Simulation summary

1. Si (Fd-3m), substitutional Al on the Si site at a perfect 60° dislocation, Burgers vector 1/2⟨110⟩, line along ⟨110⟩, glide plane (111), core structure: glide set, with a 5/7 ring and its core atoms paired along the line, one defect per 15.4 Å of line: HSE06 on r2SCAN geometries (remark: the same calculation in r2SCAN missed its lab check) Eb to the dislocation (q = -1, Eb > 0 attractive) 0.82 eV
2. GaAs (F-43m), Ge substituting for As at an undissociated screw dislocation, Burgers vector 1/2⟨110⟩, line along ⟨110⟩, core structure: glide set, reconstructed with a double period, one defect per 16.0 Å of line: HSE06 on r2SCAN geometries (remark: the same calculation in r2SCAN missed its lab check in Si) defect–dislocation binding energy at EF = EV + 0.17 eV, positive for attraction 1.12 eV, defect–dislocation binding energy at EF = EV + 1.16 eV, positive for attraction 0.55 eV
3. SiC (F-43m), substitutional Sc on the Si site at the C-core 30° Shockley partial, Burgers vector 1/6⟨112⟩, line along ⟨110⟩, glide plane (111), core structure: glide set, with its core atoms paired along the line, one defect per 12.3 Å of line: dielectric-dependent r2SCAN hybrid on r2SCAN geometries (remark: the same calculation in r2SCAN missed its lab check in Si) Eb to the dislocation (q = -1, Eb > 0 attractive) 1.27 eV